KCd2F5(1 0 0) surface (No. 71), 7.0 Å thick film by HISS => calculated direct gap E_g,dir 6.414 eV
InSbS (No. 12) by r²SCAN+D3(BJ) => calculated direct gap E_g,dir 1.600 eV
CdZn2S2Se (No. 160) by GW (G0W0@PBEsol) => calculated direct gap E_g,dir 1.638 eV
YFBr2 (No. 71), 2D form, 2 monolayers by HSE06+D3 => calculated direct gap E_g,dir 5.152 eV